Computed values

Compound  Space group  System  Method  Remark  Result
ordered GeSe0.5Te0.5  Cm  (010) surface plane, 4.0 Å thick  vdW-DF3-opt2  -  electron affinity χ 4.26 eV
CdI2-type NiO2  -  Cd_Ni, Cd doping level: 16.7%  LDA+U  -  total spin magnetic moment of the cell 2 μ_B; max. atomic spin moment m_s 0.251 μ_B
Mo2Ta5  C2/m  (001) surface plane, 14.3 Å thick  DFT (r2SCAN)  -  electron work function 3.74 eV
F6InRh  C2/m  2D sheet, 1L nanosheet  HSE06+D3  -  theoretical E_g 3.98 eV
Pd5V4  I4/mmm  -  HISS  -  theoretical E_g 0.00 eV
In3Ga5P2As6  P1  neutral Cu interstitial, 32-atom cell  DFT (r2SCAN)  -  largest host-atom relaxation distance 0.079 Å
CrI6LiRb2  P-3m1  (10-10) surface plane, 20.5 Å thick  r2SCAN+rVV10  -  max. atomic spin moment m_s 3.178 μ_B
Sc4RhInGa2  R-3m  (10-10) surface, 5.5 Å film  HSE12s  -  N(E) within ~0.2 eV of E_F 0.522 states/eV per atom
ordered Cd0.5Zn0.5S0.875Se0.125  P3m1  Cu_Zn (site 3 of 4), substituted fraction x = 1/12  r2SCAN+rVV10  doubtful: the moment doesn't fit the electron count, so bands are partly filled on this k-mesh  total spin magnetic moment of the cell 0.757 μ_B; max. atomic spin moment m_s 0.354 μ_B
Ag2NbPd9  P4/mmm  In_Pd (site 1 of 4), substituted fraction x = 1/18  hybrid DFT (HSE06)  -  energy of substitution 0.45 eV
AlCu2Ni  I4/mmm  -  AM05  -  N(E) within ~0.2 eV of E_F 0.433 states/eV per atom; Fermi-surface average of v_F 6.814 10⁵ m/s
AlCo3Ge4Y2  P-4m2  In_Al, substituted fraction x = 1/4  optB88-vdW  doubtful  total spin magnetic moment of the cell 1.787 μ_B
LiRbSe2Zn  I-4m2  -  PET-OMAD-S (machine-learned potential)  -  elastic stiffness constant C44 13.27 GPa; Hill-averaged Poisson ratio 0.236; polycrystalline longitudinal sound velocity 3.356 km s⁻¹; polycrystalline shear wave velocity 1.972 km s⁻¹; Debye characteristic temperature from elastic data 227.1 K
AsIn6N5  P3m1  neutral V_In (site 6 of 6), supercell size: 36 atoms  DFT (r2SCAN)  -  mean outward displacement of first-shell atoms from the defect site 0.343 Å; largest host-atom relaxation distance 0.634 Å
CaAuAl2  Cmcm  -  r2SCAN+SOC  -  N(E) within ~0.2 eV of E_F 0.293 states/eV per atom
Ge4La2Pd3Zn  P-4m2  neutral Zn_i, 30-atom simulation cell, with respect to the elemental phases  BEEF-vdW  doubtful: it includes the strain energy of another functional's geometry  defect formation enthalpy ΔH_f 2.52 eV